Computed values

[HSE06] hexagonal Y6NiSb2 (P-62m), neutral yttrium vacancy (11-fold site), supercell of 27 atoms: density of states within about 0.4 eV of the Fermi level = 0.575 states/eV per atom, spin polarisation near the Fermi level = 16.85 %, largest spin moment on one atom = 0.450 μB
[HSE06] MgH6Cu3O6Cl2 (P-3m1), P substituting for O, 1 in 18: lattice constant a = 6.364 Å, lattice constant c = 5.919 Å, mean distance from the doped site to its nearest neighbour = 1.405 Å, change in volume per atom = 3.193 %